{"compound": "SrCa2Zn2Si2", "space_group": "R-3m", "system": "(11-20) surface, 8.3 Å film", "method": "DFT (r2SCAN)", "⟨dNN⟩ [Å]": 2.657, "slab thickness d between the centres of the outermost atoms [Å]": 6.485, "shortest interatomic contact [Å]": 2.323}
{"compound": "trigonal In₂GaAs₂Sb", "space_group": "No. 164", "method": "DFT-LDA", "average DOS within approximately ±0.2 eV of the Fermi level [states/eV per atom]": 0.473}